Within DFT (PBE), SnGeSi2O8 in P3, No. 143 (+2.4% biaxial (0001) strain at constant perpendicular cell length) is found to have a CBM effective mass of 0.65 mₑ.
Within r²SCAN+rVV10, VNbZnCdO7 in P1, No. 1 (under biaxial strain of -2% in the (001) plane) is found to have a CBM effective mass of 2.04 mₑ.
Within RPBE, AlScGa4In2Se12 in P1, No. 1 is found to have a CBM effective mass of 0.18 mₑ.
Within DFT (PBE), NbTaLi2S6 in R3, No. 146 is found to have a CBM effective mass of 0.56 mₑ.
Within GFN1-xTB (tight binding), 24R-SiC (under biaxial strain of +0.5% in the (0001) plane) is found to have a CBM effective mass of 0.59 mₑ. As measured, unstrained SiC (phase not stated) has an electron mass of 0.6 m_e.
Within DFT (PBE), Zn2Ga2O5 in P63/mmc (on the lattice of Zn2In2O5) is found to have a CBM effective mass of 0.10 mₑ.
TiSnPb2S6 in Amm2, No. 38 (under 1 GPa pressure) was studied in DFT (PBEsol) (remark: doubtful), where its CBM effective mass equals 0.77 mₑ.
Within DFT (PBE), CeOTe in F-43m, No. 216 (remark: doubtful) is found to have a CBM effective mass of 3.87 mₑ.
eitelite MgNa2C2O6 (under 7.5 GPa pressure) was studied in DFT (r2SCAN), where its CBM effective mass equals 1.29 mₑ.
Zr2PbSrO6 in I-42m, No. 121 was studied in mBJ, where its CBM effective mass equals 0.81 mₑ.
Sr2ZrSnO6 in Pmm2 was studied in DFT (PBEsol), where its CBM effective mass equals 0.32 mₑ.
Within revTPSS, MgGeN2 in P2_1/c, No. 14 (under biaxial strain of -2% in the (010) plane) is found to have a CBM effective mass of 0.24 mₑ.
Within PBEsol+U, cubic perovskite TiBaO3 is found to have a CBM effective mass of 0.62 mₑ. In the lab, TiBaO3 (P4mm) shows an electron mass of 6.5 m_e (n-type).
Within GFN1-xTB (tight binding), AlB7N8 in Cmm2 (-2% uniaxial strain along [001]) (remark: doubtful: it relaxed to a cell whose proportions differ from the given one's by over 8%) is found to have a CBM effective mass of 1.19 mₑ.
GeBiSbTe4 in R-3m (+1% uniaxial strain along [1-100]) was studied in rVV10, where its CBM effective mass equals 0.13 mₑ.
Na2TaNbO6 in R3 (-0.5% uniaxial strain along [0001]) was studied in DFT (PBE), where its CBM effective mass equals 0.71 mₑ.
ordered GaP0.25As0.75 in Cm, No. 8 was studied in DFT (LDA), where its CBM effective mass equals 0.05 mₑ. In experiments on GaP0.25As0.75 (alloy, F-43m), the electron mass is 0.15 m_e (5.7e+18 carriers per cm³, 300 K, n-type, reflectivity and Faraday rotation).
Within LDA+U, AgSbTi2O6 in R3, No. 146 (under biaxial strain of -0.75% in the (0001) plane) (remark: doubtful: it relaxed to a cell whose proportions differ from the given one's by over 8%) is found to have a CBM effective mass of 1.17 mₑ.
PbCdSe2 in R-3m, No. 166 was studied in WC (remark: doubtful: the gap is so narrow that the bands may be inverted), where its CBM effective mass equals 0.19 mₑ.
Al3As2Sb in Cm, No. 8 was studied in DFT (r2SCAN) (remark: doubtful), where its CBM effective mass equals 0.32 mₑ.
Within rev-vdW-DF2, MoWS2Se2 in Pm, No. 6 (remark: doubtful) is found to have a CBM effective mass of 0.57 mₑ.
Within DFT (PBEsol), monoclinic HfO2 (under 6 GPa pressure) is found to have a CBM effective mass of 1.19 mₑ.
Within PBE+D3, CsGeBr2I in Amm2, No. 38 is found to have a CBM effective mass of 0.14 mₑ.
Within BLYP, GaIn2Sc2N5 in R3m, No. 160 (under biaxial strain of +1.5% in the (0001) plane) is found to have a CBM effective mass of 0.15 mₑ.
Within DFT (LDA), NaCuS in P4/nmm is found to have a CBM effective mass of 0.12 mₑ.
Within GLLB-SC, CdPbF4 in P4/mmm, No. 123 is found to have a CBM effective mass of 0.58 mₑ.
Within DFT (PBE), ZnMgSSe in P3m1, No. 156 (under biaxial strain of -1.5% in the (0001) plane) is found to have a CBM effective mass of 0.18 mₑ.
Within DFT (r2SCAN), K4HF3 in P4/mmm, No. 123 is found to have a CBM effective mass of 0.65 mₑ.
Within DFT (PBE), high-temperature tetragonal NbPO5 (+4.5% [001]/[100] shear strain) is found to have a CBM effective mass of 1.72 mₑ.
Within SCAN, Ge3Si3N8 in Pm (-0.75% biaxial strain in the (001) plane) is found to have a CBM effective mass of 0.36 mₑ.
A two-dimensional (2D) nanosheet of GeP (+1% in-plane biaxial strain) was studied in GLLB-SC, where its CBM effective mass equals 0.27 mₑ.
Within DFT (PBE), InSc5N6 in Cmmm, No. 65 (under biaxial strain of +0.75% in the (100) plane) is found to have a CBM effective mass of 0.28 mₑ.